Simulation summary

r2SCAN meta-GGA gives substitutional Sb on the Ta site in amorphous TaC (mean over sites) (remark: not checked against measurements; a learned potential made the glass; other atoms move most in some hops; sites were chosen for an easy hop of the host's atom) a jump barrier into an adjacent tantalum vacancy of 0.83 eV and a ΔEa vs Ta self-diffusion, vacancy hop (barrier difference − binding) of -1.32 eV.
PBEsol on r2SCAN geometries predicts that substitutional Zn on the Ta site in amorphous Ta50C25N25 (mean over sites) (remark: not checked against measurements; a learned potential made the glass; only 2 sites gave a value; sites were chosen for an easy hop of the host's atom) has a jump barrier into an adjacent tantalum vacancy of 0.08 eV.
r2SCAN meta-GGA predicts that Zn on Ta's site in amorphous TaB2 (mean over sites) (remark: not checked against measurements; a learned potential made the glass; some hops end in hardly any well; only 2 sites gave a value; sites were chosen for an easy hop of the host's atom) has a jump barrier into an adjacent tantalum vacancy of 0.32 eV.